DFT results

ZnGeP$_{2}$(101) (I$\bar{4}$2d)/CuAlS$_{2}$(101) (I$\bar{4}$2d) heterojunction, lattice match 2 by r2SCAN+rVV10 with dielectric-dependent hybrid r2SCAN band edges (remark: this method missed its lab check) -> valence offset (film less substrate) 0.87 eV, conduction offset (film less substrate) -0.68 eV
MgGeAs$_{2}$(101) (I$\bar{4}$2d)/AgGaSe$_{2}$(101) (I$\bar{4}$2d) heterojunction, lattice match 2 by r2SCAN+rVV10 (remark: this method missed its lab check) -> valence offset (film less substrate) 0.20 eV
CdZnTe$_{2}$(112) (P$\bar{4}$m2) [zincblende (110)]/FeGa$_{3}$(101) (P4$_{2}$/mnm) heterojunction by r2SCAN+rVV10 with HSE06 band edges -> valence offset (film less substrate) -0.09 eV, conduction offset (film less substrate) 0.54 eV
CuInS$_{2}$(110) (I$\bar{4}$2d)/SiGe(110) (F$\bar{4}$3m) heterojunction by r2SCAN+rVV10 (remark: not checked against measurements) -> valence offset (film less substrate) -0.47 eV
P-4m2 AlInAs2(001) [zincblende (100)] on I-42d CdGeAs2(100), fit 4 by r2SCAN+rVV10 with HSE06 band edges (remark: not checked against measurements) -> valence offset (film less substrate) -0.27 eV
Bi$_{2}$OS$_{2}$(001) (P4/nmm)/SrZrO$_{3}$(010) (Pnma) heterojunction by r2SCAN+rVV10 with HSE06 band edges -> valence offset (film less substrate) 1.99 eV, conduction offset (film less substrate) -2.65 eV
Pb$_{2}$ZrTiO$_{6}$(110) (I4mm) [perovskite (100)]/Ge(100) (Fd$\bar{3}$m) heterojunction by r2SCAN+rVV10 with HSE06 band edges -> valence offset (film less substrate) -2.80 eV, conduction offset (film less substrate) -0.36 eV
CuI(100) (F$\bar{4}$3m)/ZnSnAs$_{2}$(100) (I$\bar{4}$2d) heterojunction, lattice match 3 by HSE06 (remark: not checked against measurements) -> valence offset (film less substrate) 0.29 eV
ScN(100) (Fm$\bar{3}$m)/Ga$_{2}$S$_{3}$(010) (Cc) heterojunction by r2SCAN+rVV10 with HSE06 band edges -> valence offset (film less substrate) 1.86 eV, conduction offset (film less substrate) -0.20 eV
P42/mnm MnF2(110) on P-4m2 InGaSb2(100) [zincblende (110)] by r2SCAN+rVV10 with HSE06 band edges -> valence offset (film less substrate) -2.49 eV, conduction offset (film less substrate) 2.23 eV
Zn$_{2}$SnO$_{4}$(100) (Imma) [spinel (110)]/BaAu$_{2}$P$_{4}$(001) (Fddd) heterojunction by r2SCAN+rVV10 with HSE06 band edges -> valence offset (film less substrate) -2.46 eV, conduction offset (film less substrate) -0.40 eV
TlInTe$_{2}$(100) (I4/mcm)/SiO$_{2}$(101) (I$\bar{4}$2d) heterojunction by r2SCAN+rVV10 with HSE06 band edges -> valence offset (film less substrate) 4.73 eV, conduction offset (film less substrate) -2.25 eV
MoTe$_{2}$(0001) (P6$_{3}$/mmc)/C(100) (Fd$\bar{3}$m) heterojunction by r2SCAN+rVV10 with HSE06 band edges -> valence offset (film less substrate) 0.79 eV, conduction offset (film less substrate) -3.33 eV
GaSb(100) (F$\bar{4}$3m)/ZnSnSb$_{2}$(100) (I$\bar{4}$2d) heterojunction, lattice match 3 by r2SCAN+rVV10 (remark: not checked against measurements) -> valence offset (film less substrate) -0.09 eV, conduction offset (film less substrate) 0.15 eV
PtAs$_{2}$(110) (Pa$\bar{3}$)/Ca$_{3}$PN(110) (Pm$\bar{3}$m) heterojunction by r2SCAN+rVV10 with HSE06 band edges -> valence offset (film less substrate) -0.22 eV, conduction offset (film less substrate) -1.20 eV
Pm-3m Ca3BiN(110) on Pnma Sr3SiO(100) by r2SCAN+rVV10 with HSE06 band edges (remark: this method missed its lab check) -> valence offset (film less substrate) 0.12 eV
SiC(110) (F$\bar{4}$3m)/Bi$_{2}$Te$_{3}$(0001) (R$\bar{3}$m) heterojunction by r2SCAN+rVV10 with HSE06 band edges -> valence offset (film less substrate) -0.95 eV, conduction offset (film less substrate) 1.19 eV
Ba$_{2}$BiSbO$_{6}$(01$\bar{1}$2) (R$\bar{3}$)/BaZrN$_{2}$(001) (P4/nmm) heterojunction by r2SCAN+rVV10 with HSE06 band edges -> valence offset (film less substrate) 0.03 eV, conduction offset (film less substrate) 0.64 eV
Amm2 BaTiO3(100) on I4/mmm SrO2(001) by r2SCAN+rVV10 with HSE06 band edges -> valence offset (film less substrate) -1.17 eV, conduction offset (film less substrate) -2.36 eV
InP(100) (F$\bar{4}$3m)/ZnSnAs$_{2}$(100) (I$\bar{4}$2d) heterojunction, lattice match 2 by r2SCAN+rVV10 with dielectric-dependent hybrid r2SCAN band edges (remark: not checked against measurements) -> valence offset (film less substrate) -0.56 eV, conduction offset (film less substrate) 0.35 eV
CuAlTe$_{2}$(110) (I$\bar{4}$2d)/SnS(100) (Pnma) heterojunction by r2SCAN+rVV10 with HSE06 band edges (remark: this method missed its lab check) -> valence offset (film less substrate) -0.20 eV
C(100) (Fd$\bar{3}$m)/Cu$_{2}$ZnGeSe$_{4}$(001) (I$\bar{4}$2m) heterojunction by r2SCAN+rVV10 with HSE06 band edges -> valence offset (film less substrate) -1.01 eV, conduction offset (film less substrate) 3.54 eV
InN(0001)A (P6$_{3}$mc)/MgI$_{2}$(0001) (P$\bar{3}$m1) heterojunction by r2SCAN+rVV10 with HSE06 band edges -> valence offset (film less substrate) 1.88 eV, conduction offset (film less substrate) -1.56 eV
R-3m Ge4As2Te7(0001) on Pnma LaAsTe(100) by r2SCAN+rVV10 with HSE06 band edges -> valence offset (film less substrate) -0.32 eV
KLaTe$_{2}$(01$\bar{1}$2) (R$\bar{3}$m)/Zr$_{3}$GeO$_{8}$(101) (I$\bar{4}$2m) heterojunction by r2SCAN+rVV10 with HSE06 band edges (remark: this method missed its lab check) -> valence offset (film less substrate) 3.18 eV, conduction offset (film less substrate) -0.58 eV
AgGaTe$_{2}$(101) (I$\bar{4}$2d)/PbS(111) (Fm$\bar{3}$m) heterojunction by r2SCAN+rVV10 with HSE06 band edges (remark: this method missed its lab check) -> valence offset (film less substrate) 0.02 eV, conduction offset (film less substrate) 0.78 eV
CdS(100) (F$\bar{4}$3m)/PtAs$_{2}$(100) (Pa$\bar{3}$) heterojunction by r2SCAN+rVV10 with HSE06 band edges -> valence offset (film less substrate) -1.54 eV, conduction offset (film less substrate) -0.07 eV
Cu$_{2}$O(110) (Pn$\bar{3}$m)/GeTe(11$\bar{2}$0) (R3m) heterojunction by r2SCAN+rVV10 with HSE06 band edges (remark: this method missed its lab check) -> valence offset (film less substrate) -0.64 eV
CdS(111)A (F$\bar{4}$3m)/Sb$_{2}$TeSe$_{2}$(0001) (R3m) heterojunction by r2SCAN+rVV10 with HSE06 band edges (remark: this method missed its lab check) -> valence offset (film less substrate) -0.46 eV
BaTiO$_{3}$(100) (Amm2)/Sr$_{2}$ZnN$_{2}$(001) (I4/mmm) heterojunction by r2SCAN+rVV10 with HSE06 band edges -> valence offset (film less substrate) -0.88 eV, conduction offset (film less substrate) 1.02 eV
ZrGeTe$_{4}$(010) (Cmc2$_{1}$)/Sb$_{2}$TeSe$_{2}$(0001) (R3m) heterojunction by r2SCAN+rVV10 with HSE06 band edges (remark: this method missed its lab check) -> valence offset (film less substrate) 0.27 eV, conduction offset (film less substrate) 0.54 eV
GeSb$_{2}$Te$_{4}$(0001) (R$\bar{3}$m)/GeTe(11$\bar{2}$0) (R3m) heterojunction by r2SCAN+rVV10 with HSE06 band edges (remark: this method missed its lab check) -> valence offset (film less substrate) 0.02 eV, conduction offset (film less substrate) -0.46 eV